{"compound": "outward diffusion of N at the Al-terminated Al3Ta(110) surface", "system": "1.4 N atoms/nm², from its most stable site 2.15 to 5 Å deep to that up to 2.15 Å deep", "method": "BEEF-vdW on rescaled rev-vdW-DF2 geometries", "remark": "not checked against measurements", "overall barrier height excluding zero-point energy [eV]": 1.02}
{"compound": "clean monoclinic HfO₂(001) surface", "system": "surface Hf atom (bonded to 6 O; 0.8 Å below the adsorbate-free surface's top heavy atom) beside intact adsorbed Si2H6, coverage 0.95 per nm²", "method": "HSE06 ΔSCF on r2SCAN+rVV10 geometries", "remark": "its lab check passed, but had no case like this; the surface is metastable, as it has a lower form; its calibration, in a metal, may not carry over; at best metastable, as a reacted form is lower; a bond of the surface opens; less sure for a transition metal in a compound", "BE(Hf 4f7/2) relative to E_vac of the surface prior to adsorption (single-line experimental calibration) [eV]": 22.21}
{"compound": "surface reaction CH₂N* → HCN* + H* on CsCl-type RuSi (110), Ru/Si-terminated, carrying 14.4 Si per nm² beforehand", "system": "0.97 nm² cell", "method": "rev-vdW-DF2", "remark": "this method missed its lab check on clean surfaces' barriers; the surface itself rearranges", "reverse barrier referenced to the products adsorbed separately [eV]": 1.17}
{"compound": "w-AlN(0001) capacitor (Pd(001) electrodes, shorted, V = 0)", "system": "8 cation planes thick, fcc Pd strained to fit the film, abrupt single-domain model, at the interface that the polarization points away from", "method": "r2SCAN+rVV10", "remark": "not checked against measurements", "distance between the film's outermost cation plane and the first electrode plane [Å]": 2.52, "electrode rumpling (first atomic layer) [Å]": 0.08, "Bader charge per unit area of the electrode half nearer the interface [e/nm²]": 1.64, "average Bader charge per N atom in the film's outermost N layer [e]": -1.99, "maximum N–cation rumpling at the film's termination (positive for N outward) [Å]": 0.59}
{"compound": "amorphous Al2O3 between TaN(001) electrodes", "system": "O atom (bonded to 3 Al at 1.81 to 1.99 Å and 1 Ta at 2.19 Å; 2.0 Å into the amorphous Al2O3 from the electrode's outer plane) in a stack", "method": "DFT (r2SCAN)", "remark": "one small model of the interface; the stack has a lower, rebuilt form", "topological (Bader) charge of O in the ground state [e]": -1.66, "number of extra electrons on the core-ionised atom in bands within approximately 1 eV of the Fermi level": -0.01}
{"compound": "clean Al(111)", "system": "ordered monolayer of the phosphonic acid C10H6F17O3P (R-PO(OH)2 → RPO3* + H2, R = 1H,1H,2H,2H-perfluorodecyl), 2.9 molecules per nm², 1 per cell", "method": "rev-vdW-DF2", "remark": "this kind of calculation missed its lab check", "z_max(molecules) − z_max(uncoated surface), excluding H atoms [Å]": 13.1}
{"compound": "diamond cubic Si", "system": "Se_Si-Pt_Si pair, charge 0, spin 1, about C3v symmetry, nucleus: Si with 4 Si at 2.35 to 2.36 Å, 6.0 Å from the atom with the most spin, mean of 3 alike", "method": "r2SCAN on HSE06 geometries", "remark": "the ground state is unsure; sensitive to the k-mesh; the isotropic part lacks core polarization", "²⁹Si a_iso [MHz]": -5.91, "A_dip(²⁹Si) (A∥ = A_iso + 2A_dip) [MHz]": -0.97}
{"compound": "periclase (MgO)", "system": "V_O-Ti_Mg pair, charge 0, spin 1, about C4v symmetry", "method": "PBEsol on HSE06 geometries", "integrated spin density summed over all Mg sites [electrons]": 0.21, "integrated spin density summed over all O sites [electrons]": 0.24, "integrated spin density summed over all Ti sites [electrons]": 1.55}